First-principles data

We ran DFT-r2SCAN on HfZr2Ti3N6 (C2/m) (-1% biaxial strain in the (001) plane) and found that its longest distance from N to its first shell of neighbours is 2.239 Å and its strain normal to the (001) plane is 0.637 %.

We ran DFT-PBE on HfVN2 (No. 47) and found that its longest distance from N to its first shell of neighbours is 2.204 Å.

When ScInN2 (No. 25) is calculated with DFT-PBEsol, the longest distance from N to its first shell of neighbours is 2.333 Å.

We ran DFT-r2SCAN on HfZr2TiN4 (No. 10) (+3.6% biaxial strain parallel to (001)) and found that its longest distance from N to its first shell of neighbours is 2.310 Å and its strain normal to the (001) plane is -2.779 %.

We ran DFT (LDA) on Sc3In2N5 (No. 71) (under 20 GPa) and found that its longest distance from N to its first shell of neighbours is 2.241 Å and its change in volume is -7.644 %.

When NbVN2 (No. 25) (+1.6% biaxial strain parallel to (001)) is calculated with DFT-PBE, the longest distance from N to its first shell of neighbours is 2.206 Å and the strain normal to the (001) plane is -0.835 %.

When Zn2GeSiN4 (No. 7) (uniaxially strained by -1.5% along [001]) is calculated with DFT-PBE, the longest distance from N to its first shell of neighbours is 2.072 Å and the mean transverse strain is 0.409 %.

We ran DFT-r2SCAN on Y2Sc3N5 (C2/m) (+3% biaxial strain in the (100) plane) and found that its longest distance from N to its first shell of neighbours is 2.467 Å and its strain normal to the (100) plane is -1.296 %.

We ran rev-vdW-DF2 on InB7N8 (Amm2) (at 2 GPa) and found that its longest distance from N to its first shell of neighbours is 1.567 Å and its change in volume is -4.764 %.

When YInB2N4 (No. 8) (under 5 GPa) is calculated with DFT-PBE, the longest distance from N to its first shell of neighbours is 2.087 Å and the change in volume is -8.626 %.

We ran DFT-PBE on GeSi5N8 (No. 6) (uniaxially strained by -1% along [100]) and found that its longest distance from N to its first shell of neighbours is 1.842 Å and its mean transverse strain is 0.271 %.

When WMo3N2 (No. 44) (+1.6% biaxial strain parallel to (100)) is calculated with DFT-PBE, the longest distance from N to its first shell of neighbours is 2.163 Å and the strain normal to the (100) plane is -0.799 %.

We ran DFT-PBE on TaNb2CN2 (No. 44) (+2% biaxial strain parallel to (010)) and found that its longest distance from N to its first shell of neighbours is 2.400 Å and its strain normal to the (010) plane is -0.846 %.

When ZrTi7N8 (No. 10) (uniaxially strained by +3.6% along [001]) is calculated with DFT-PBEsol, the longest distance from N to its first shell of neighbours is 2.227 Å and the mean transverse strain is -0.894 %.

When HfTi3N2 (Amm2) (+1% biaxial strain in the (010) plane) is calculated with DFT-PBEsol, the longest distance from N to its first shell of neighbours is 2.214 Å and the strain normal to the (010) plane is -0.529 %.

We ran DFT-PBE on Sc4InGaN6 (No. 12) (-4.5% biaxial strain parallel to (001)) and found that its longest distance from N to its first shell of neighbours is 2.436 Å and its strain normal to the (001) plane is 4.371 %.